Calculated properties

V2Os [P-3m1] (on the lattice of Nb2Os) was studied in HSE, where its lowest optical phonon frequency at Γ (imaginary shown as negative) equals 60.09 cm⁻¹. Ca2RuIrGaSi [Pmm2] (+6.75% shear strain between [010] and [100]) was studied in PET-MAD-S 1.6 (machine-learned potential), where its lowest optical phonon frequency at Γ (imaginary shown as negative) equals 123.3 cm⁻¹. trigonal Al₄NP₂Sb [P3m1] was studied in PET-OMat-S (machine-learned potential), where its lowest optical phonon frequency at Γ (imaginary shown as negative) equals 47.96 cm⁻¹. rhombohedral CdK₂Cs₂P₂ [R3̄m] was studied in r²SCAN, where its lowest optical phonon frequency at Γ (imaginary shown as negative) equals 36.70 cm⁻¹, its lattice thermal conductivity (κ_xx + κ_yy + κ_zz)/3 at 300 K equals 0.780 W/m·K, its lattice contribution to the thermal conductivity normal to the c axis at 300 K equals 0.834 W/m·K, its c-axis lattice thermal conductivity at 300 K equals 0.674 W/m·K and its directionally averaged lattice thermal conductivity at 300 K without isotope scattering equals 0.782 W/m·K. Within GGA-PBEsol, trigonal Mg₂Pd₂Sc [P3̄m1] is found to have a lowest optical phonon frequency at Γ (imaginary shown as negative) of 121.7 cm⁻¹, a phonon-limited in-plane resistivity ρ_ab at 300 K of 14.02 micro-ohm cm, a c-axis resistivity due to electron-phonon scattering at 300 K of 14.06 micro-ohm cm, a λ of 0.306 and an electronic mean free path at T = 300 K of 9.354 nm. InHCl [I4/mmm] was studied in GGA-PBEsol, where its lowest optical phonon frequency at Γ (imaginary shown as negative) equals 31.65 cm⁻¹. Rb2LiBi [Cmcm] was studied in HSE, where its lowest optical phonon frequency at Γ (imaginary shown as negative) equals 38.92 cm⁻¹. rhombohedral Pb₂CdAs₂ [R3̄m] (on the lattice of CdSn2As2) was studied in LDA, where its lowest optical phonon frequency at Γ (imaginary shown as negative) equals 56.72 cm⁻¹. ThSe2Cl2 [C2/m] (+3% biaxial strain in the (001) plane, other dimensions held) was studied in r²SCAN+D3(BJ), where its lowest optical phonon frequency at Γ (imaginary shown as negative) equals 24.02 cm⁻¹. Within r²SCAN, ScAgZn2 [Fm-3m] is found to have a lowest optical phonon frequency at Γ (imaginary shown as negative) of 130.2 cm⁻¹. trigonal Al₃In₃P₂Sb₄ [P3m1] (at 1.5 GPa) was studied in PET-OMAD-S (machine-learned potential), where its lowest optical phonon frequency at Γ (imaginary shown as negative) equals 26.28 cm⁻¹. CrB-type NiB (-3% uniaxial strain along [010]) was studied in HISS, where its lowest optical phonon frequency at Γ (imaginary shown as negative) equals 216.1 cm⁻¹. tetragonal PdLaSi [I4₁md] was studied in r²SCAN, where its lowest optical phonon frequency at Γ (imaginary shown as negative) equals 73.76 cm⁻¹. Within PET-OMat-S (machine-learned potential), Pd4Se [P-421c] (-2% biaxial strain in the (001) plane) is found to have a lowest optical phonon frequency at Γ (imaginary shown as negative) of 63.13 cm⁻¹. monoclinic SnAg₅ [C2] (-2% biaxial strain in the (100) plane) was studied in r²SCAN, where its lowest optical phonon frequency at Γ (imaginary shown as negative) equals 62.58 cm⁻¹. Cd2MgS2Te [Imm2] was studied in PET-OMAD-S (machine-learned potential), where its lowest optical phonon frequency at Γ (imaginary shown as negative) equals 42.82 cm⁻¹, its lattice thermal conductivity (κ_xx + κ_yy + κ_zz)/3 at 300 K equals 4.972 W/m·K and its directionally averaged lattice thermal conductivity at 300 K without isotope scattering equals 5.101 W/m·K.